First-principles data

crystal & space group & theory & result \\
\hline
As2 Nb1 Ni4 & P4$_2$/mnm & r2SCAN meta-GGA & plasma frequency ω$_p$ 2.54 eV; √⟨v_F²⟩ 2.03 ×10⁵ m/s; ρλ 17.1 ×10⁻¹⁶ Ω m²; plasma frequency along the direction where it is lowest 2.37 eV; ω$_p$,max 2.85 eV; best-axis ρλ 13.4 ×10⁻¹⁶ Ω m² \\
TaPd6Cu & P4/mmm & r2SCAN meta-GGA & plasma frequency ω$_p$ 4.16 eV; √⟨v_F²⟩ 3.85 ×10⁵ m/s; ρλ 12.6 ×10⁻¹⁶ Ω m²; plasma frequency along the direction where it is lowest 4.07 eV; ω$_p$,max 4.32 eV; best-axis ρλ 10.8 ×10⁻¹⁶ Ω m² \\
Mg6NbGa12 & R-3 & r2SCAN meta-GGA & plasma frequency ω$_p$ 4.14 eV; √⟨v_F²⟩ 5.26 ×10⁵ m/s; ρλ 16.5 ×10⁻¹⁶ Ω m²; plasma frequency along the direction where it is lowest 3.98 eV; ω$_p$,max 4.45 eV; best-axis ρλ 15.0 ×10⁻¹⁶ Ω m² \\
Ag2 Au1 Ba1 Mg4 & R$\bar{3}$m & r2SCAN meta-GGA & plasma frequency ω$_p$ 4.48 eV; √⟨v_F²⟩ 5.93 ×10⁵ m/s; ρλ 16.7 ×10⁻¹⁶ Ω m²; plasma frequency along the direction where it is lowest 2.62 eV; ω$_p$,max 5.16 eV; best-axis ρλ 13.4 ×10⁻¹⁶ Ω m² \\
Ag1 Sc2 & I4/mmm & r2SCAN meta-GGA & plasma frequency ω$_p$ 3.71 eV; √⟨v_F²⟩ 3.60 ×10⁵ m/s; ρλ 15.7 ×10⁻¹⁶ Ω m²; plasma frequency along the direction where it is lowest 2.22 eV; ω$_p$,max 4.27 eV; best-axis ρλ 12.6 ×10⁻¹⁶ Ω m² \\
Au1 Pt1 Sr3 & P2$_1$/c & r2SCAN meta-GGA & plasma frequency ω$_p$ 2.12 eV; √⟨v_F²⟩ 3.37 ×10⁵ m/s; ρλ 38.9 ×10⁻¹⁶ Ω m²; plasma frequency along the direction where it is lowest 1.78 eV; ω$_p$,max 2.59 eV; best-axis ρλ 27.3 ×10⁻¹⁶ Ω m² \\
Ag2 Ca1 Ga3 & P6/mmm & r2SCAN meta-GGA & plasma frequency ω$_p$ 6.22 eV; √⟨v_F²⟩ 10.5 ×10⁵ m/s; ρλ 13.8 ×10⁻¹⁶ Ω m²; plasma frequency along the direction where it is lowest 6.19 eV; ω$_p$,max 6.29 eV; best-axis ρλ 13.2 ×10⁻¹⁶ Ω m² \\
YCm$_5$N$_6$ & C2/m & r2SCAN meta-GGA & plasma frequency ω$_p$ 1.74 eV; √⟨v_F²⟩ 4.73 ×10⁵ m/s; ρλ 81.6 ×10⁻¹⁶ Ω m²; plasma frequency along the direction where it is lowest 1.73 eV; ω$_p$,max 1.75 eV; best-axis ρλ 80.7 ×10⁻¹⁶ Ω m² \\
ordered Ba$_3$SbI$_{1.5}$Br$_{0.5}$ & C2/m & r2SCAN+rVV10 & plasma frequency ω$_p$ 2.68 eV; √⟨v_F²⟩ 5.51 ×10⁵ m/s; ρλ 39.7 ×10⁻¹⁶ Ω m²; plasma frequency along the direction where it is lowest 2.51 eV; ω$_p$,max 2.79 eV; best-axis ρλ 36.8 ×10⁻¹⁶ Ω m² \\
Y2Pd5Ga5 & Pmmm & r2SCAN meta-GGA & plasma frequency ω$_p$ 4.83 eV; √⟨v_F²⟩ 5.79 ×10⁵ m/s; ρλ 13.4 ×10⁻¹⁶ Ω m²; plasma frequency along the direction where it is lowest 4.60 eV; ω$_p$,max 5.20 eV; best-axis ρλ 11.9 ×10⁻¹⁶ Ω m² \\
Al8 Au4 Ga1 Sr1 & P4mm & r2SCAN meta-GGA & plasma frequency ω$_p$ 5.05 eV; √⟨v_F²⟩ 7.78 ×10⁵ m/s; ρλ 16.0 ×10⁻¹⁶ Ω m²; plasma frequency along the direction where it is lowest 2.98 eV; ω$_p$,max 5.82 eV; best-axis ρλ 12.4 ×10⁻¹⁶ Ω m² \\
Rh2AgZn3 & P4/mmm & r2SCAN meta-GGA & plasma frequency ω$_p$ 5.36 eV; √⟨v_F²⟩ 8.18 ×10⁵ m/s; ρλ 14.5 ×10⁻¹⁶ Ω m²; plasma frequency along the direction where it is lowest 4.61 eV; ω$_p$,max 5.69 eV; best-axis ρλ 12.4 ×10⁻¹⁶ Ω m² \\
BaCu3P3 & Pm-3n & r2SCAN meta-GGA & plasma frequency ω$_p$ 3.99 eV; √⟨v_F²⟩ 5.14 ×10⁵ m/s; ρλ 16.9 ×10⁻¹⁶ Ω m² \\
Al2 Au4 Cu1 Sr1 & R$\bar{3}$m & r2SCAN meta-GGA & plasma frequency ω$_p$ 5.64 eV; √⟨v_F²⟩ 8.31 ×10⁵ m/s; ρλ 13.8 ×10⁻¹⁶ Ω m²; plasma frequency along the direction where it is lowest 2.88 eV; ω$_p$,max 6.61 eV; best-axis ρλ 10.6 ×10⁻¹⁶ Ω m² \\
B1 Co2 La1 P1 & I4mm & r2SCAN meta-GGA & plasma frequency ω$_p$ 3.04 eV; √⟨v_F²⟩ 2.66 ×10⁵ m/s; ρλ 15.5 ×10⁻¹⁶ Ω m²; plasma frequency along the direction where it is lowest 2.73 eV; ω$_p$,max 3.57 eV; best-axis ρλ 12.1 ×10⁻¹⁶ Ω m² \\
Sc3 Sn1 & I4/mmm & r2SCAN meta-GGA & plasma frequency ω$_p$ 2.57 eV; √⟨v_F²⟩ 2.44 ×10⁵ m/s; ρλ 20.1 ×10⁻¹⁶ Ω m²; plasma frequency along the direction where it is lowest 2.44 eV; ω$_p$,max 2.64 eV; best-axis ρλ 18.1 ×10⁻¹⁶ Ω m² \\
Cu2 Ga3 Sc3 & Cmcm & r2SCAN meta-GGA & plasma frequency ω$_p$ 3.25 eV; √⟨v_F²⟩ 3.93 ×10⁵ m/s; ρλ 19.2 ×10⁻¹⁶ Ω m²; plasma frequency along the direction where it is lowest 2.69 eV; ω$_p$,max 4.06 eV; best-axis ρλ 12.0 ×10⁻¹⁶ Ω m² \\
Pa1 S4 U1 & I4$_1$/amd & r2SCAN meta-GGA & plasma frequency ω$_p$ 0.62 eV; √⟨v_F²⟩ 0.80 ×10⁵ m/s; ρλ 112 ×10⁻¹⁶ Ω m²; plasma frequency along the direction where it is lowest 0.42 eV; ω$_p$,max 0.70 eV; best-axis ρλ 89.2 ×10⁻¹⁶ Ω m² \\
Ni2Pt3Zn4 & C2/m & r2SCAN meta-GGA & plasma frequency ω$_p$ 4.67 eV; √⟨v_F²⟩ 5.34 ×10⁵ m/s; ρλ 13.5 ×10⁻¹⁶ Ω m²; plasma frequency along the direction where it is lowest 4.24 eV; ω$_p$,max 5.29 eV; best-axis ρλ 11.8 ×10⁻¹⁶ Ω m² \\
Ag1 Ba1 Mg1 Sr1 & Amm2 & r2SCAN meta-GGA & plasma frequency ω$_p$ 3.11 eV; √⟨v_F²⟩ 4.59 ×10⁵ m/s; ρλ 25.1 ×10⁻¹⁶ Ω m²; plasma frequency along the direction where it is lowest 2.58 eV; ω$_p$,max 3.53 eV; best-axis ρλ 21.0 ×10⁻¹⁶ Ω m² \\
Al5 Pt1 Sc6 & Cmmm & r2SCAN meta-GGA & plasma frequency ω$_p$ 2.36 eV; √⟨v_F²⟩ 2.76 ×10⁵ m/s; ρλ 27.2 ×10⁻¹⁶ Ω m²; plasma frequency along the direction where it is lowest 2.18 eV; ω$_p$,max 2.59 eV; best-axis ρλ 23.5 ×10⁻¹⁶ Ω m² \\
ZrNbNi2Ge4 & P4mm & r2SCAN meta-GGA & plasma frequency ω$_p$ 2.71 eV; √⟨v_F²⟩ 3.67 ×10⁵ m/s; ρλ 26.7 ×10⁻¹⁶ Ω m²; plasma frequency along the direction where it is lowest 2.23 eV; ω$_p$,max 2.93 eV; best-axis ρλ 23.2 ×10⁻¹⁶ Ω m² \\
B2 Mn1 V2 & Immm & r2SCAN meta-GGA & plasma frequency ω$_p$ 3.32 eV; √⟨v_F²⟩ 2.79 ×10⁵ m/s; ρλ 13.4 ×10⁻¹⁶ Ω m²; plasma frequency along the direction where it is lowest 3.06 eV; ω$_p$,max 3.53 eV; best-axis ρλ 12.1 ×10⁻¹⁶ Ω m² \\
TaVP & Pnma & r2SCAN meta-GGA & plasma frequency ω$_p$ 4.31 eV; √⟨v_F²⟩ 4.21 ×10⁵ m/s; ρλ 11.7 ×10⁻¹⁶ Ω m²; plasma frequency along the direction where it is lowest 3.97 eV; ω$_p$,max 4.91 eV; best-axis ρλ 9.22 ×10⁻¹⁶ Ω m² \\